DFT-r2SCAN run on tetragonal Ca2Pt4AgGa3 [P-4m2], neutral Ca_i, 40 atoms per supercell, pure elements as reference finished: E_form = 1.34 eV
r2SCAN+rVV10 run on orthorhombic Zr3Co4Ge2Si2 [Immm], neutral V_Si, 33 atoms per supercell, pure elements as reference finished: E_form = 4.30 eV
MS-B86bl run on MoSn2 [I4/mcm], neutral H interstitial, 24-atom cell, Mo-rich (remark: doubtful: it includes the strain energy of another functional's geometry) finished: E_form = 0.74 eV
mBEEF run on MgPtAs [F-43m], neutral As-on-Pt antisite, 48-atom cell, from the pure elements (remark: doubtful: it includes the strain energy of another functional's geometry) finished: E_form = 1.16 eV
DFT-r2SCAN run on tetragonal CaPd2GeSi [P4/nmm], neutral V_Pd (5-fold site), 30 atoms per supercell, pure elements as reference finished: E_form = 1.58 eV
DFT (LDA) run on hexagonal Ca3N [P63/mcm], neutral H_i, calcium-rich, 24 atoms/cell (remark: doubtful: it includes the strain energy of another functional's geometry) finished: E_form = -0.74 eV
DFT-r2SCAN run on monoclinic Ti5V3C4 [Cm], neutral Va_Ti (site 2 of 5), 36 atoms per supercell, pure elements as reference finished: E_form = 5.06 eV
MS-PBEl run on monoclinic Ir3PtGe4 [Pm], neutral Ge_i, 32 atoms per supercell, pure elements as reference (remark: doubtful: it includes the strain energy of another functional's geometry) finished: E_form = 2.68 eV
DFT-PBEsol run on trigonal KAgZrF6 [P312], neutral Ag_i, 27 atoms per supercell, pure elements as reference finished: E_form = 2.31 eV
GAM run on trigonal TiTa3V8 [P3m1], neutral Va_V (site 2 of 4), 36 atoms per supercell, pure elements as reference (remark: doubtful: it includes the strain energy of another functional's geometry) finished: E_form = 2.57 eV
DFT-r2SCAN run on monoclinic Mg3Cd3S5Se [Pm], neutral V_Mg (site 1 of 3), 24 atoms per supercell, pure elements as reference finished: E_form = 6.02 eV
DFT-PBEsol run on Cu2Cr3SbSe8 [R-3m], neutral Se vacancy (next to 2 Cr, 1 Cu and 1 Sb), 28-atom cell, from the pure elements finished: E_form = 1.97 eV
HSE06+D3(BJ) run on trigonal Hf3TaSe8 [P-3m1], neutral V_Hf (site 2 of 2), 36 atoms per supercell, pure elements as reference (remark: doubtful: it includes the strain energy of another functional's geometry) finished: E_form = 9.19 eV
SCAN+rVV10 run on monoclinic IrGe2 [C2/m], neutral V_Ge (site 2 of 3), germanium-rich, 36 atoms/cell (remark: doubtful: it includes the strain energy of another functional's geometry) finished: E_form = 2.10 eV
DFT-r2SCAN run on orthorhombic CaCuO2 [Cmmm], neutral V_Ca, 32 atoms per supercell, pure elements as reference finished: E_form = 7.85 eV
DFT-PBEsol run on orthorhombic Ir2AuZn4 [Cmmm], neutral V_Au, 28 atoms per supercell, pure elements as reference finished: E_form = 0.60 eV
HSE06+D3(BJ) run on triclinic AgC4NH3I [P-1], neutral V_C (site 4 of 4), 60 atoms per supercell, pure elements as reference (remark: doubtful: it includes the strain energy of another functional's geometry) finished: E_form = 3.56 eV
vdW-DF3-opt2 run on tetragonal ordered Mg0.5Zn0.5S [I-42d], neutral Mg_Zn, 32 atoms per supercell, pure elements as reference finished: E_form = -1.30 eV
r2SCAN+rVV10 run on TlInTiF6 [Cm], neutral F vacancy (site 1 of 4), 36-atom cell, from the pure elements (remark: doubtful: it includes the strain energy of another functional's geometry) finished: E_form = 5.16 eV
PET-OMAD-S (machine-learned potential) run on HfZr6In [P-6m2], neutral Zr vacancy (site 2 of 2), 24-atom cell, from the pure elements finished: E_form = 2.26 eV
r2SCAN+rVV10 run on trigonal Hf3S4Se2 [P31m], neutral S_i, 27 atoms per supercell, pure elements as reference (remark: doubtful: it includes the strain energy of another functional's geometry) finished: E_form = 1.45 eV
DFT-r2SCAN run on monoclinic LaNi6Cu6 [C2/m], neutral V_Ni (10-fold site), 26 atoms per supercell, pure elements as reference finished: E_form = 1.32 eV
WC run on trigonal PtPbAsO6 [P312], neutral Cu_i, 27 atoms per supercell, pure elements as reference (remark: doubtful: it includes the strain energy of another functional's geometry) finished: E_form = 0.30 eV
BLYP run on cubic Sc4Si3 [I-43d], neutral V_Si, silicon-rich, 28 atoms/cell (remark: doubtful: it includes the strain energy of another functional's geometry) finished: E_form = 2.14 eV